WN (Pm-3m), H migration by the interstitial mechanism, no tunneling, under 1 bar of H2, as if the solution stayed dilute and no compound formed; PBEsol + harmonic transition-state theory on rescaled r2SCAN geometries and vibrations (remark: not checked against measurements); base-10 logarithm of the permeability in atoms per meter per second at 400 °C: 8.4; base-10 logarithm of the permeability in atoms per meter per second at 800 °C: 12.6
AuAl$_{2}$ (Fm$\bar{3}$m, #225), H$_\text{i}$ migration, 1 × 10⁵ Pa H$_{2}$, excl. tunneling, ideal dilute solution assumed with no compound forming; RPBE + harmonic transition-state theory on rescaled r2SCAN geometries and vibrations (remark: not checked against measurements; rough, as the barrier is comparable to kT); base-10 logarithm of the permeability in atoms per meter per second at 100 °C: 2.5; base-10 logarithm of the permeability in atoms per meter per second at 400 °C: 9.8; base-10 logarithm of the permeability in atoms per meter per second at 800 °C: 13.2